We ran r2SCAN on ScHfPd2 (space group Fm-3m) and found that its density is 10.05 g/cm³, its energy above competing phases is 51 meV/atom, its cohesive energy is 5.39 eV/atom and its states at Fermi level is 0.84 per eV per atom.
We ran r2SCAN+D4 on LiAlGe2Se4 (space group P21/c) and found that its net magnetic moment is 0.00 μB per atom.
We ran r2SCAN+U on Tl2WO6 (space group P321) and found that its shear modulus is 27 GPa and its Young's modulus is 77 GPa.
We ran r2SCAN on W2B3 (space group P63/mmc) and found that its net magnetic moment is 0.00 μB per atom.
When Ag12Ir11AsS24 (space group P-3m1) is calculated with r2SCANh, the calculated band gap with spin-orbit coupling is 0.84 eV, the density is 7.47 g/cm³ and the energy above competing phases is 31 meV/atom.
We ran r2SCAN on La4Ni3Ir (space group P-3m1) and found that its net magnetic moment is 0.01 μB per atom.
We ran HSE06 on BaSrLaAlO5 (space group P4/nmm) and found that its net magnetic moment is 0.00 μB per atom.
We ran r2SCAN on Ti2V2AlC3 MAX phase and found that its bulk modulus is 210 GPa.
We ran r2SCAN+rVV10, against HSE06's band edges on a P_S center in Li2Mg2Hg3Al2S9 (space group P1) and found that its defect's donor level, below the conduction-band bottom is 1.79 eV, its defect's acceptor level, above the valence-band top is 1.09 eV, its defect's deepest level, from the nearer band edge is 1.09 eV, its peak energy of the acceptor's emission is 1.39 eV and its defect's classical barrier to capture is 1.06 eV.
We ran r2SCAN+rVV10 on CuV13Mo14O77 (space group R3) and found that its volume is 13.6 Å³ per atom.
We ran r2SCAN on Mn5Si3B (space group P63/mcm) and found that its volume is 11.4 Å³ per atom.
We ran r2SCAN on ScZrCoAl3 (space group P-3m1) and found that its volume is 16.6 Å³ per atom.
We ran r2SCAN on HfNb2O7 (space group Pa-3) and found that its shear modulus is 27 GPa and its Young's modulus is 70 GPa.
We ran r2SCAN, without spin-orbit coupling, over all directions on Ba6In2O8(O2) (space group I4/m) and found that its mean electron effective mass is 0.56 electron masses.
When the (001) LaCoGe surface (space group P4/nmm) is calculated with PBEsol, the surface energy is 0.46 J/m².
When MgPd2In2 (space group P-3m1) is calculated with r2SCAN, the volume is 19.3 Å³ per atom.